Computed values

ordered Cd0.5Hg0.5S [P-4m2]
functional: GGA-PBEsol
shear modulus (VRH average): 16.60 GPa
Young's modulus (Voigt–Reuss–Hill average): 45.64 GPa
elastic stiffness coefficient c11: 89.66 GPa
elastic stiffness coefficient c12: 38.82 GPa
elastic stiffness coefficient c13: 54.74 GPa

TaCrN2 [P3m1]
functional: PET-OMat-S (machine-learned potential)
shear modulus (VRH average): 43.38 GPa
Young's modulus (Voigt–Reuss–Hill average): 121.5 GPa
elastic stiffness coefficient c11: 268.6 GPa
elastic stiffness coefficient c12: 180.3 GPa
elastic stiffness coefficient c13: 149.8 GPa
elastic stiffness coefficient c33: 331.2 GPa

AuCu3-type ThSn3
functional: SevenNet-0 (machine-learned potential)
shear modulus (VRH average): 10.54 GPa
Young's modulus (Voigt–Reuss–Hill average): 29.89 GPa
elastic stiffness coefficient c11: 64.89 GPa
elastic stiffness coefficient c12: 57.80 GPa
elastic stiffness coefficient c44: 21.01 GPa
Poisson's ratio ν_H in the Hill approximation: 0.417

LaZnNO [P4/nmm]
functional: SevenNet-0+D3(BJ) (machine-learned potential)
remark: doubtful: the cell is unstable against strain in DFT
shear modulus (VRH average): 14.43 GPa
Young's modulus (Voigt–Reuss–Hill average): 40.51 GPa
elastic stiffness coefficient c11: 124.0 GPa
elastic stiffness coefficient c12: 39.93 GPa
elastic stiffness coefficient c13: 41.88 GPa
elastic stiffness coefficient c33: 138.8 GPa

Ba2PbSb2 [Cmc21]
functional: PET-OMat-S (machine-learned potential)
shear modulus (VRH average): 11.80 GPa
Young's modulus (Voigt–Reuss–Hill average): 30.68 GPa
Poisson's ratio ν_H in the Hill approximation: 0.300
longitudinal sound velocity v_l (polycrystalline): 2.643 km s⁻¹
isotropic aggregate V_S: 1.412 km s⁻¹
θ_D^el: 136.5 K

Na2Mn2PAs [P4mm]
functional: MACE-MPA-0 (machine-learned potential)
remark: doubtful: it relaxed to a cell whose proportions differ from the given one's by over 8%
shear modulus (VRH average): 27.07 GPa
Young's modulus (Voigt–Reuss–Hill average): 63.94 GPa
Poisson's ratio ν_H in the Hill approximation: 0.181
longitudinal sound velocity v_l (polycrystalline): 4.165 km s⁻¹
isotropic aggregate V_S: 2.600 km s⁻¹
θ_D^el: 324.9 K

alpha-elemental iron
functional: SevenNet-0 (machine-learned potential)
shear modulus (VRH average): 55.55 GPa
Young's modulus (Voigt–Reuss–Hill average): 139.6 GPa
elastic stiffness coefficient c11: 120.8 GPa
elastic stiffness coefficient c12: 83.14 GPa
elastic stiffness coefficient c44: 110.1 GPa
Poisson's ratio ν_H in the Hill approximation: 0.257
lab value: shear modulus = 82 GPa (polycrystal, electrolytic), Young's modulus = 211.4 GPa (293 K, soft), C11 = 237 GPa (α, single crystal), C12 = 134.7 GPa (α, single crystal), C44 = 116.5 GPa (bcc, single crystal, 298 K), Poisson's ratio = 0.293 (bcc)

CdZn3SeTe3 [Pmm2]
functional: MACE-MPA-0 (machine-learned potential)
shear modulus (VRH average): 19.19 GPa
Young's modulus (Voigt–Reuss–Hill average): 50.39 GPa
Poisson's ratio ν_H in the Hill approximation: 0.313
longitudinal sound velocity v_l (polycrystalline): 3.625 km s⁻¹
isotropic aggregate V_S: 1.891 km s⁻¹
θ_D^el: 203.2 K

In2GeHfO7 [Cm]
functional: MACE-MPA-0 (machine-learned potential)
shear modulus (VRH average): 40.00 GPa
Young's modulus (Voigt–Reuss–Hill average): 107.1 GPa
Poisson's ratio ν_H in the Hill approximation: 0.339
longitudinal sound velocity v_l (polycrystalline): 5.181 km s⁻¹
isotropic aggregate V_S: 2.557 km s⁻¹
θ_D^el: 349.5 K

trigonal lithium metaniobate
functional: GGA-PBE
shear modulus (VRH average): 56.79 GPa
Young's modulus (Voigt–Reuss–Hill average): 144.2 GPa
elastic stiffness coefficient c11: 185.1 GPa
elastic stiffness coefficient c12: 58.05 GPa
elastic stiffness coefficient c13: 60.19 GPa
elastic stiffness coefficient c33: 216.1 GPa
lab value: shear modulus = 68 GPa, Young's modulus = 170 GPa, C11 = 203 GPa (trigonal, 298 K), C12 = 53 GPa (single crystal), C13 = 75 GPa (single crystal), C33 = 245 GPa (trigonal, single crystal, 298 K)

ZnFeNiO4 [Imma]
functional: CHGNet 0.3.0 (machine-learned potential)
shear modulus (VRH average): 35.23 GPa
Young's modulus (Voigt–Reuss–Hill average): 94.29 GPa
Poisson's ratio ν_H in the Hill approximation: 0.338
longitudinal sound velocity v_l (polycrystalline): 5.161 km s⁻¹
isotropic aggregate V_S: 2.551 km s⁻¹
θ_D^el: 387.1 K

NiPd [P63/mmc]
functional: MACE-MPA-0 (machine-learned potential)
shear modulus (VRH average): 70.90 GPa
Young's modulus (Voigt–Reuss–Hill average): 187.0 GPa
elastic stiffness coefficient c11: 262.2 GPa
elastic stiffness coefficient c12: 135.8 GPa
elastic stiffness coefficient c13: 108.9 GPa
elastic stiffness coefficient c33: 316.9 GPa

Sr2ZrRuO6 [P4/mmm]
functional: MACE-MPA-0 (machine-learned potential)
remark: not the ground state
shear modulus (VRH average): 74.10 GPa
Young's modulus (Voigt–Reuss–Hill average): 191.9 GPa
elastic stiffness coefficient c11: 279.3 GPa
elastic stiffness coefficient c12: 92.00 GPa
elastic stiffness coefficient c13: 90.90 GPa
elastic stiffness coefficient c33: 299.4 GPa

HfSSe [P3m1]
functional: optB88-vdW
shear modulus (VRH average): 26.29 GPa
Young's modulus (Voigt–Reuss–Hill average): 64.65 GPa
elastic stiffness coefficient c11: 138.3 GPa
elastic stiffness coefficient c12: 27.69 GPa
elastic stiffness coefficient c13: 11.48 GPa

MnPtNi6 [Fm-3m]
functional: SevenNet-0 (machine-learned potential)
shear modulus (VRH average): 56.31 GPa
Young's modulus (Voigt–Reuss–Hill average): 154.1 GPa
elastic stiffness coefficient c11: 239.3 GPa
elastic stiffness coefficient c12: 173.1 GPa
elastic stiffness coefficient c44: 80.31 GPa

InAlNSb [P3m1]
functional: PET-OMat-S (machine-learned potential)
shear modulus (VRH average): 18.81 GPa
Young's modulus (Voigt–Reuss–Hill average): 51.43 GPa
elastic stiffness coefficient c11: 86.61 GPa
elastic stiffness coefficient c12: 58.38 GPa
elastic stiffness coefficient c13: 40.44 GPa
elastic stiffness coefficient c33: 131.1 GPa